Formula & Space group & Case & Theory & Remark & Result \\
\hline
iron at the coincidence-lattice interface between the (001) faces of Mo and TiN & - & solute coverage 1 atom per 0.79 nm², 8:9 coincidence cell, 45° rotation, TiN strained -0.7% and -0.7% & r²SCAN & not checked against measurements; an idealized interface, with no sites tried inside the TiN & free-surface segregation energy from a substitutional site in bulk Mo (negative if bound) (solute on the Mo fracture surface) -0.80 eV \\
hydroxylated monoclinic HfO2(001), with 7.6 bridging OH per nm², then modified (added HCl: 5.7 per nm²) & - & recoil ejection of H2O from the surface, 1.915 eV center-of-mass recoil of H2O along the outward normal, with its O atom 1.14 Å below the highest atom and 1 O-Hf bond to the substrate, cell area 1.06 nm², T = 0 K, one trajectory & r2SCAN molecular dynamics & may be off, as the trajectory didn't conserve energy well & greatest force pulling the H2O back 1.24 eV/Å; rise of the H2O at the greatest force 0.57 Å; angle of its flight from the normal (as the H2O comes clear) 29 degrees; kinetic energy of its lateral motion (as the H2O comes clear) 0.09 eV; kinetic energy of its rotation and vibration (as the H2O comes clear) 0.00 eV; kinetic energy of the slab (as the H2O comes clear) 0.28 eV \\
monoclinic ZrO2 & - & Ir_Zr defect, spin-1/2 center with charge 0 and roughly C1 symmetry & PBEsol on HSE06 geometries & - & net spin on all the Ir atoms 0.66 electrons; net spin on all the O atoms 0.31 electrons; net spin on all the Zr atoms 0.03 electrons \\
the transition state of the gas-phase protolysis WH(NH2)Cp2 + NH3 → W(NH2)2Cp2 + H2 & - & singlet path & ωB97X-D3(BJ) & - & H-H distance (forming bond) 1.01 Å; H-H Mayer bond order (forming bond) 0.45 \\
exit-channel complex of the gas-phase MoF5 + SiH2Cl2 → MoHF4 + SiHCl2F ligand exchange & - & in the doublet electronic state & PBE0-D3(BJ)//ωB97X-D3(BJ) & not checked against measurements & enthalpy at 298 K relative to the separated reactants -66.7 kJ/mol \\
Si(100)-(2×1), with one Cl on each dimer atom & - & etch step (*Ge)(*Si)SiCl2 + Cl2(g) → (*Ge)SiCl3 + *SiCl (Cl2 breaking the Si-Si back bond; once the site has reacted with 1 Cl2; Ge in place of one of the site's Si neighbours), 1.18 nm² cell & HSE06-D3(BJ)//r2SCAN+rVV10 & includes the strain of a crowded layer; its k-points omit Γ, so the gap may be too wide & calculated gap of the thin slab with its surface states (before the step) 1.93 eV; highest occupied level of the slab (before the step, relative to vacuum) -6.38 eV; lowest unoccupied level of the slab (before the step, relative to vacuum) -4.45 eV; calculated gap of the thin slab with its surface states (after the step, with any gaseous product gone) 2.09 eV; highest occupied level of the slab (after the step, with any gaseous product gone, relative to vacuum) -6.50 eV; lowest unoccupied level of the slab (after the step, with any gaseous product gone, relative to vacuum) -4.41 eV \\
single Al adatom on bare rutile TiO2(110) & - & - & GGA-PBEsol & the same calculation in r2SCAN+rVV10 missed its lab check on metal adatoms; the adatom is metastable, as it's lower once it enters or rearranges the surface; depends on the slab's thickness & adsorption energy from the free atom (negative if bound) -4.013 eV \\
monoclinic (P21/c) Hf0.5Zr0.5O2 with Sc on 3.12% of the cation sites and H on 1.56% of the anion sites & - & stress-free, one quasi-random Zr16Hf15ScO63H cell & r2SCAN+rVV10 & - & monoclinic angle 99.3 degrees; volume per cation site 34.63 Å³ \\
As vacancy with extra O near the As-terminated GaAs(001)/Al2O3 interface & - & interface 1 (Al2O3 on the upper As-terminated GaAs(001) face), 0.7 Å into the GaAs & HISS & one site in one model; a metastable level in HSE06; the glass itself may hold the carrier; the same calculation in HSE06 missed its lab check & transition level above valence band of GaAs (+1/0) 1.10 eV \\
a 6-atom Zn cluster on monolayer h-BN & - & lowest flat-lying form & r2SCAN+rVV10 & - & shortest Zn-Zn distance within the cluster 2.57 Å; shortest distance to a surface B atom 3.21 Å; net Bader charge on the cluster 0.09 e; net Hirshfeld spin moment on the cluster 0.0 μB; adhesion energy against the free cluster frozen in this shape (positive if bound) 0.96 eV \\
clean α-Al2O3(1-102) & - & surface Al atom (bonded to 5 O, and to O of the adsorbate; 0.2 Å below the adsorbate-free surface's top heavy atom; Al-O 1.78 to 2.03 Å, Al-adsorbate O 1.81 Å) beside reacted acetylacetone (enol) (split into C5H7O2 (on Al) and H (on O)), adsorbate coverage of 0.82 per nm² & PBEsol ΔSCF on r2SCAN+rVV10 geometries & other products may be lower & core-level Al 2p3/2 binding-energy shift (relative to the substrate's own line) 0.31 eV \\
NiSi(010) surface step CH3N(CH3)CH2C(CH3)O(ad) → CH3N(CH3)CH2C(CH2)O(ad) + H(ad) (Ni/Si-terminated, cell edges b < a < c) & - & - & rev-vdW-DF2 & not checked against measurements & reaction energy (each species adsorbed separately) 0.51 eV \\
4H-SiC & P63mc & P on Si's site next to interstitial C, in its lowest form at each charge & HSE & not checked against measurements & lowest principal value of the elastic dipole (positive if it expands the crystal) (charge 0) 1.7 eV; middle principal value of the elastic dipole (positive if it expands the crystal) (charge 0) 4.7 eV; highest principal value of the elastic dipole (positive if it expands the crystal) (charge 0) 35.3 eV \\
O4 Si1 Zr1 & I4_1/amd & F_O-V_O, charge 0, spin 1/2, about Cs symmetry, nucleus: Zr with 7 O at 2.10 to 2.29 Å, 3.01 Å from the atom with the most spin & PBEsol on HSE06 geometries & hardly checked against measurements for such a metal; this charge is never the stable one; the orbital term is left out, and may be large; the isotropic part lacks core polarization & axial ⁹¹Zr hyperfine coupling b (A∥ = a + 2b) -3.77 MHz \\
reaction Ru(CH2CHCH2)2(cod)* → Ru(CH2CHCH2)(CH2CCH2)(cod)* + H* on Ru(0001) precovered with 7.5 O per nm² & - & 1.59 nm² cell, cod: 1,5-cyclooctadiene & r2SCAN+rVV10//rev-vdW-DF2 & the same calculation in rev-vdW-DF2 missed its lab check on clean surfaces' barriers; it binds differently on the clean surface & energy of the transition state less that on the clean surface, both relative to the gas 0.68 eV \\
amorphous In-Ga mixed oxide with a molar In-to-Ga ratio of 2:1 & - & O atom (neighbours Ga at 1.93 Å (which has 6 O), Ga at 2.02 Å (5 O), In at 2.22 Å (6 O), In at 2.23 Å (6 O); 3.0 Å from the defect) at an O vacancy (charge +2; the missing O was bonded to 2 In and 1 Ga; nearest metals Ga at 2.0 Å, In at 2.2 Å, In at 2.6 Å, In at 3.0 Å and Ga at 3.4 Å), 1 eV broadening applied, energy calibrant: measured ZnO peak & LAK with a full core hole on r2SCAN geometries & such values missed their lab check; a learned potential made the glass & onset of the O K-edge absorption (where the cross-section reaches 0.25 Mb) 531.91 eV; centroid of the O K-edge absorption (over 528 to 548 eV) 538.75 eV; peak energy of the O K-edge absorption (1st of 3 peaks) 533.0 eV; peak energy of the O K-edge absorption (2nd of 3 peaks) 534.4 eV; peak energy of the O K-edge absorption (3rd of 3 peaks) 539.6 eV \\